Within r2SCAN+rVV10, W2CuPt (space group Pmmm) is found to have a ΔE$_{f}$ of 0.08 eV per atom.
KZn2BO3Cl2 (space group R32, No. 155) was studied in PBEsol, where its lowest optical-branch frequency at the BZ center (negative for an imaginary mode) equals 44.09 cm-1, its ⟨ε$_{∞}$⟩ equals 2.542, its directionally averaged long-wavelength refractive index equals 1.594 and its refractive index difference n$_{e}$ − n$_{o}$ equals -0.006.
Within MACE-MPA-0 (machine-learned potential), Pt$_{4}$ZnGa$_{3}$Ge$_{4}$ (space group No. 215) (remark: without LO-TO splitting) is found to have a top zone-centre optical mode of 183 cm-1.
Within non-SCC DFTB (tight binding), 15R-SiC (biaxially strained by +1.6% in the (11-20) plane) (remark: without LO-TO splitting) is found to have a top zone-centre optical mode of 726 cm-1. Experiment gives unstrained SiC (15R, R3m) a highest zone-centre phonon of 965 cm⁻¹ (Raman).
MoSe$_{3}$ (space group No. 14) was studied in PET-OMAD-S (machine-learned potential) (remark: without LO-TO splitting), where its top zone-centre optical mode equals 278 cm-1.
ordered In$_{0.4}$Ga$_{0.4}$Al$_{0.2}$Sb (space group No. 44) was studied in PET-OMAD-S+D3(BJ) (machine-learned potential), where its mean atomic volume equals 29.9 Å³/atom.
Ba$_{2}$CaB$_{2}$Se$_{6}$ (space group No. 12) was studied in SevenNet-l3i5+D3(BJ) (machine-learned potential), where its Debye temperature Θ$_{D}$ from the average sound velocity equals 184.6 K.
Within MACE-MPA-0 (machine-learned potential), YLuInO$_{2}$ (space group No. 107) is found to have a ΔE$_{f}$ of -2.59 eV per atom.
V$_{6}$CN$_{2}$ (space group No. 162) was studied in PBEsol+DMFT, where its largest local d moment surviving at long times in the paramagnet equals 0.126 μ_B, its largest equal-time local magnetic moment of any d shell equals 1.803 μ_B and its quasi-particle mass in units of the bare band mass equals 1.275.
ordered In$_{0.5}$Al$_{0.5}$Sb$_{0.25}$As$_{0.75}$ (space group No. 115) (ε_[001] = +0.75%, uniaxial) was studied in r2SCAN+SOC, where its mean atomic volume equals 27.0 Å³/atom.
Within PBEsol+D3(BJ), Cs2LaBiTe4 (space group P2/m) is found to have a ΔE$_{f}$ of -1.00 eV per atom.
BaTiP$_{2}$ (space group No. 166) was studied in r2SCAN+SOC, where its calculated bandgap equals 0.00 eV.